DFT results

When ordered Ba0.5Sr0.5HfO3 [P4/mmm, #123] (sheared by +6.75% between the [001] and [110] axes) is calculated with PBE, the mh* (harmonic average over directions) is 1.363 mₑ, the elastic strain energy is 17.62 meV/atom and the τ_shear is 5.793 GPa.
When BiSbSe2Te [R3m] is calculated with GLLB-SC, the mh* (harmonic average over directions) is 0.151 mₑ.
When Zr2TiGeO8 [Cm, #8] (biaxially strained by +2% in the (100) plane) is calculated with LDA (remark: doubtful), the mh* (harmonic average over directions) is 6.022 mₑ.
When AgZn2InSe4 [I-42m] is calculated with PBE, the mh* (harmonic average over directions) is 0.128 mₑ.
We ran PBE+D3(BJ) on ordered In0.25Ga0.75Te0.25Se0.75 [P3m1, #156] (biaxially strained by -2.4% in the (0001) plane) and found that its mh* (harmonic average over directions) is 0.295 mₑ.
We ran GFN1-xTB (tight binding) on GeSi2N4 [Cc, #9] (remark: doubtful) and found that its mh* (harmonic average over directions) is 2.780 mₑ.
We ran PBE+D3 on a sheet of GaS (remark: doubtful) and found that its mh* (harmonic average over directions) is 1.080 mₑ.
When Zn4WO7 [F-43m, #216] is calculated with PBEsol, the mh* (harmonic average over directions) is 1.946 mₑ, the Hill shear modulus is 36.85 GPa, the Hill Young's modulus EH is 102.8 GPa, the C11 is 188.9 GPa and the C12 is 148.6 GPa.